Simulation summary

- trigonal CaAl2C2 (calcium aluminum carbide) [P-3m1, trigonal], temperature: 300: r2SCAN lattice thermal conductivity in its best direction at 300 K by the Boltzmann equation in r2SCAN 33.94 W/(m K), mean lattice thermal conductivity with one isotope of each element at 300 K by the Boltzmann equation in r2SCAN 29.89 W/(m K), share of the heat-carrying phonons' scattering that is by four-phonon collisions at 300 K by the Boltzmann equation in r2SCAN 3.3 %, free path beyond which half of the heat is carried at 300 K by the Boltzmann equation in r2SCAN 67.2 nm, lattice thermal conductivity along a at 300 K by the Boltzmann equation in r2SCAN 33.94 W/(m K), lattice thermal conductivity along b at 300 K by the Boltzmann equation in r2SCAN 33.94 W/(m K)
- tetragonal ZnBe31O32 (zinc beryllium oxide) [I-4m2, tetragonal], temperature: 300: r2SCAN lattice thermal conductivity in its best direction at 300 K by the Boltzmann equation in r2SCAN 110.44 W/(m K), mean lattice thermal conductivity with one isotope of each element at 300 K by the Boltzmann equation in r2SCAN 90.55 W/(m K), share of the heat-carrying phonons' scattering that is by four-phonon collisions at 300 K by the Boltzmann equation in r2SCAN 3.2 %, free path beyond which half of the heat is carried at 300 K by the Boltzmann equation in r2SCAN 63.0 nm, lattice thermal conductivity along a at 300 K by the Boltzmann equation in r2SCAN 76.89 W/(m K), lattice thermal conductivity along b at 300 K by the Boltzmann equation in r2SCAN 76.89 W/(m K)